{"formula": "ALD surface step H₂O* + Cl* → HCl* + OH* on Ru(0001) with 5.9 nm⁻² of preadsorbed Cl", "case": "in-plane cell area 1.02 nm²", "xc": "harmonic transition-state theory on rev-vdW-DF2", "remark": "this method missed its lab check on clean surfaces' barriers", "common logarithm of the rate constant of the forward reaction in s⁻¹ per site, at 200 °C and unit coverages": -0.1, "common logarithm of the rate constant of the forward reaction in s⁻¹ per site, at 300 °C and unit coverages": 2.2, "common logarithm of the rate constant of the forward reaction in s⁻¹ per site, at 400 °C and unit coverages": 3.8, "log₁₀(k_−1/s⁻¹), reverse step, per site with θ = 1 for each reacting adsorbate, T = 300 °C": 12.3}
{"formula": "reaction CH₃OH* → CH₃* + OH* on Rh(211) precovered with 1.7 (EtCp) per nm²", "case": "in-plane cell area 1.78 nm²", "xc": "harmonic transition-state theory on RPBE//rev-vdW-DF2", "remark": "a lower path, on which other bonds change too, may exist", "log10 of the rate constant of the forward reaction in s⁻¹ at 200 °C": -4.6, "log10 of the rate constant of the forward reaction in s⁻¹ at 300 °C": -1.6, "log10 of the rate constant of the forward reaction in s⁻¹ at 400 °C": 0.6, "log₁₀(k_−1/s⁻¹), reverse step, per site with θ = 1 for each reacting adsorbate, T = 300 °C": -10.0, "log10 of the reactive uptake coefficient at 300 °C, excluding site blocking by the layer": -17.7}
{"formula": "elementary step Co(PF₃)₄* + * → Co(PF₃)₃* + PF₃* on Co(0001)", "xc": "harmonic transition-state theory on optB88-vdW//rev-vdW-DF2", "remark": "the same calculation in rev-vdW-DF2 missed its lab check on barriers", "log10 of the rate constant of the forward reaction in s⁻¹ at 200 °C": 7.0, "log10 of the rate constant of the forward reaction in s⁻¹ at 300 °C": 8.1, "log10 of the rate constant of the forward reaction in s⁻¹ at 400 °C": 8.9}
{"formula": "reaction AlCl* + H* → Al* + HCl* on Al/Cu-terminated θ-CuAl2(101)", "xc": "harmonic transition-state theory on optB88-vdW//rev-vdW-DF2", "remark": "the same calculation in rev-vdW-DF2 missed its lab check on barriers", "common logarithm of the rate constant of the forward reaction in s⁻¹ per site, at 200 °C and unit coverages": -4.9, "common logarithm of the rate constant of the forward reaction in s⁻¹ per site, at 300 °C and unit coverages": -1.7, "common logarithm of the rate constant of the forward reaction in s⁻¹ per site, at 400 °C and unit coverages": 0.5, "log₁₀(k_−1/s⁻¹), reverse step, per site with θ = 1 for each reacting adsorbate, T = 300 °C": 11.2}